Computed values

formula & symmetry & system & theory & E_form [eV/atom] & lab value \\
\hline
hexagonal Au1 In1 Sc1 & P6̄2c & - & r²SCAN & -0.7 & - \\
cubic Er2 O7 Sn2 & Fd3̄m & - & r2SCAN+rVV10 & -2.9 & - \\
tetragonal Li1 Mn1 O4 Ti1 & P4₃22 & - & r2SCAN+U & -2.6 & - \\
rutile PdO₂ & - & - & r²SCAN & -0.4 & - \\
Sr3Hf2O7 & Pbcn & - & r2SCAN+rVV10 & -3.6 & - \\
D023 TiAl₃ & I4/mmm & - & r²SCAN & -0.4 & TiAl3 (γ, I4/mmm): formation enthalpy -142.3 kJ/mol \\
orthorhombic Ba2 O5 Sc2 & Ima2 & - & r2SCAN+rVV10 & -3.5 & - \\
orthorhombic Ga2 La1 Ru1 & Cmcm & - & r2SCAN+rVV10 & -0.6 & - \\
hexagonal Li1 Pd1 Sb1 & P6₃/mmc & - & r²SCAN & -0.6 & - \\
triclinic Ba4 N4 V1 & P1̄ & - & r2SCAN+rVV10 & -1.1 & - \\
monoclinic As2 Rb1 Re3 & C2/m & - & GGA-PBEsol & -0.2 & - \\
monoclinic Ge12 Ni19 & C2 & - & r²SCAN & -0.3 & - \\
orthorhombic B1 Co1 Ni1 & Fmmm & - & r²SCAN & -0.2 & - \\
tetragonal Be2 Cu1 Ga1 Te4 & I4̄2m & - & HSE06+D3 & -0.4 & - \\
orthorhombic Cd1 Sn3 Zr2 & Pmma & without spin polarization & r²SCAN & -0.4 & - \\
hexagonal As1 Mn1 Ni1 & P6̄2m & - & r²SCAN & -0.4 & - \\
orthorhombic Se4 Sn1 Sr1 Zn1 & Ama2 & - & r2SCAN+rVV10 & -1.1 & - \\
orthorhombic In1 Sc1 Te3 & Cmc2₁ & - & r²SCAN & -0.9 & - \\
MgCrVO4 & Imma & - & r2SCAN+U & -2.7 & - \\
TiNb3Sn2C2 & P3m1 & - & r²SCAN & -0.6 & - \\
tetragonal As2 Ca1 Ni2 & I4/mmm & - & r²SCAN & -0.7 & - \\
orthorhombic Ge2 La1 Pt5 & Immm & - & r²SCAN & -0.8 & - \\
cubic Co2 U1 & Fd3̄m & - & r²SCAN & -0.1 & - \\
hexagonal B1 Lu1 Si1 & P6̄m2 & - & GGA-PBEsol & -0.7 & - \\